First-principles data

reaction Ni(iPr-dad)* → Ni(CH3CH(CH3)NCHCHNC(CH3)CH3)* + H* on Ni/Si-terminated NiSi(111), iPr-dad: 1,4-diisopropyl-1,4-diazabutadiene by r2SCAN+rVV10//rev-vdW-DF2 (remark: the same calculation in rev-vdW-DF2 missed its lab check; the barrier may be far too high, as the path may not begin at the reactant's lowest pose) => intrinsic activation energy of the surface step, from the adsorbed reactant 1.02 eV
gaseous InEtCl2, name: dichloro(ethyl)indium by B2GP-PLYP-D3(BJ)//ωB97X-D3(BJ) (remark: not checked against measurements) => vertical ionization potential 10.23 eV, AIE 9.32 eV, E(neutral) − E(anion) with both at the neutral equilibrium geometry 0.18 eV, EA (adiabatic) 1.60 eV, vertical detachment energy (VDE) of the anion 2.56 eV